Calculated properties

In4Ga3AlN8 (Cm, #8) by PBEsol -> lattice parameter a 12.33 Å, cell length b 3.336 Å, unit-cell parameter c 11.62 Å